Computed values

Compound	Case	Theory	Remark	I_IR per cell (E ⊥ surface) [km/mol]
(101)-oriented alpha-cristobalite SiO2 with 4.9 Q3 Si-OH surface sites per nm²	band of the bend of OH bonded to Si (mixed with the Si-O stretch of OH bonded to Si; motion of the slab's own bonds; one mode per cell) at the reacting site before the step O-H* + Si(nPr)Cl3 → O-Si(nPr)Cl2* + HCl, 1.6 nm² supercell	r2SCAN+rVV10	not checked against measurements	2.2
amorphous Si3N4 with 4.3 NH2 and 4.3 NH per nm²	band of the Si-N stretch of NH2 bonded to Si (mixed with the motion of the slab's own bonds; 6 modes per cell), 1.2 nm² cell	r2SCAN+rVV10	not checked against measurements; one small patch, and a learned potential made the glass	120
fully passivated Si(100)-2×1 with one NH2 on each dimer atom along one side of the row and one H on each along the other	band of the wag of NH2 bonded to Si (the higher in wavenumber of 2 such; one mode per cell) at the reacting site after the step N-H* + MoO2Cl2 → N-MoO2Cl* + HCl, 1.2 nm² supercell	rev-vdW-DF2	not checked against measurements; the product may have lower forms	25
a-InGaZnO4 with 6.9 surface OH sites per nm²	band of the antisymmetric deformation of SiH3 bonded to O (mixed with the umbrella of SiH3 bonded to O; Si-O stretch of O bonded to Ga and Si; the higher in wavenumber of 2 such; one mode per cell) at the reacting site before the step O-SiH3* + H2O → O-SiH2(OH)* + H2 (earlier: SiH3(NiPr2) binds at O-H and loses NiPr2 as HNiPr2), 1.2 nm² supercell	r2SCAN+rVV10	not checked against measurements; one small patch, and a learned potential made the glass	3.8
pristine Ru(0001)	band of the symmetric Ru-C stretch of CH2 bonded to C and three Ru (mixed with the skeletal bend at Ru bonded to C and 9 Ru; one mode per cell) at the reacting site before the step Et* → CH2=CH2* + H* (earlier: Et is adsorbed alone), 1.0 nm² supercell	rev-vdW-DF2	not checked against measurements	0.2
bare Mo(110)	band of the C-H stretch of CH2 bonded to two Mo and N (the lower in wavenumber of 2 such; one mode per cell) at the reacting site after the step NMe2* → MeN=CH2* + H* (earlier: NMe2 is adsorbed alone), 1.1 nm² cell	rev-vdW-DF2	not checked against measurements; the product may have lower forms	0.1
bare Ir(111)	band of the scissor of CH2 bonded to C and Ir (mixed with the antisymmetric deformation of CH3 bonded to C; one mode per cell) at the reacting site before the step Et* + H* → C2H6 (earlier: C2H6 dissociates at a bond to H), 1.0 nm² cell	rev-vdW-DF2	not checked against measurements	0.0
Si0.5Ge0.5(100) dimer row with OH on Si and H on Ge in every dimer, alternating side to side	band of the C-H stretch of CH3 bonded to N (one mode per cell) at the reacting site after the step O-H* + Hf(NMe2)4 → O-Hf(NMe2)3* + HNMe2, 1.2 nm² supercell	rev-vdW-DF2	not checked against measurements; one random arrangement of the alloy; the product may have lower forms	0.4
a-HfO2 with 6.7 surface OH sites per nm²	band of the bend of OH bonded to two Hf (mixed with the antisymmetric Hf-O stretch of OH bonded to two Hf; the 5th highest in wavenumber of 6 such; 3 modes per cell) at the reacting site before the step O-H* + O-HfCl3* → (O)2HfCl2* + HCl (earlier: HfCl4 binds at O-H and loses Cl as HCl), 1.2 nm² supercell	DFT-PBEsol	not checked against measurements; one small patch, and a learned potential made the glass	68
fully passivated Ge(100)-2×1 with one SH on each dimer atom along one side of the row and one H on each along the other	band of the antisymmetric C-H stretch of CH3 bonded to N (the higher in wavenumber of 2 such; 3 modes per cell) at the reacting site after the step S-H* + Hf(NMe2)4 → S-Hf(NMe2)3* + HNMe2, 1.3 nm² supercell	DFT-PBEsol	not checked against measurements; the product may have lower forms	2.0
hydroxylated α-Al2O3(0001) with a bridging OH density of 15.3 nm⁻²	band of the bend of OH bonded to two Al (the 3rd highest in wavenumber of 7 such; one mode per cell) at the reacting site before the step O-H* + (O)2MoF4* → (O)3MoF3* + HF (earlier: MoF6 binds at O-H and loses F as HF, then the grafted group loses F as HF to another O-H), 1.4 nm² supercell	r2SCAN+rVV10	not checked against measurements	18
clean GaAs(110)	band of the rock of CH3 bonded to Si (mixed with the antisymmetric Si-C stretch of CH3 bonded to Si; the 2nd highest in wavenumber of 3 such; 2 modes per cell) at the reacting site after the step SiMe3(NMe2) → SiMe3* + NMe2*, 1.4 nm² supercell	r2SCAN+rVV10	not checked against measurements; the product may have lower forms	1.6